Computed values

Calculations on Mg₆CdZnO₈ (#123) with r²SCAN yield a bulk modulus B0 of 165 GPa.
Calculations on RuAl₁₂ (#204) with r²SCAN yield a bulk modulus B0 of 101 GPa.
With r²SCAN, we obtain for Au₅ZnBi (#123) a bulk modulus B0 of 110 GPa.
With r²SCAN, we obtain for Sc3Ge7 (Cmmm) a bulk modulus B0 of 86 GPa.
With r²SCAN, we obtain for Ba₃Rh₄Cu₂ (#12) a bulk modulus B0 of 68 GPa.
Calculations on MgCdS₂ (#1) with r²SCAN yield a bulk modulus B0 of 58 GPa.
With r²SCAN, we obtain for Ca2Mg3Pt2Sn (Cm) a bulk modulus B0 of 59 GPa.
Calculations on La₂Cu₃GaAl₄ (#115) with r²SCAN yield a bulk modulus B0 of 88 GPa.
With r²SCAN, we obtain for MgHfO₃ (#148) a bulk modulus B0 of 161 GPa.
With r²SCAN, we obtain for ZrTi2Zn9 (R-3m) a bulk modulus B0 of 116 GPa.
Calculations on Zr₅Sn₃Sb (#193) with r²SCAN yield a bulk modulus B0 of 111 GPa.
Calculations on NaBa₃TaO₆ (#167) with r²SCAN yield a bulk modulus B0 of 93 GPa.
Calculations on C₃H₆S₄ (#14) with r2SCAN+rVV10 yield a bulk modulus B0 of 14 GPa.
With r²SCAN, we obtain for Dy₂Ni₂In (#65) a bulk modulus B0 of 86 GPa.
With r²SCAN, we obtain for Zr₂PdAu₃Al₂ (#156) a bulk modulus B0 of 151 GPa.
Calculations on Zr₂Ir₃Si₅ (#72) with r²SCAN yield a bulk modulus B0 of 200 GPa.
With r²SCAN, we obtain for VNi₆Si (#123) a bulk modulus B0 of 238 GPa.
Calculations on BiCuO(AsO₄) (#2) with r²SCAN yield a bulk modulus B0 of 47 GPa.
With r2SCAN+U, we obtain for Ca₂InMoO₆ (#12) a bulk modulus B0 of 159 GPa.
With r²SCAN, we obtain for Ta₆NbW₅ (#71) a bulk modulus B0 of 244 GPa.
Calculations on MoO(PO₄) (#9) with r2SCAN+U yield a bulk modulus B0 of 65 GPa.
Calculations on Bi2MgSnO6 (P21/c) with r²SCAN yield a bulk modulus B0 of 146 GPa.
With r²SCAN, we obtain for Mn₂Co₃Si (#65) a bulk modulus B0 of 210 GPa.
With r²SCAN, we obtain for Hf₆ZnBi₂ (#189) a bulk modulus B0 of 115 GPa.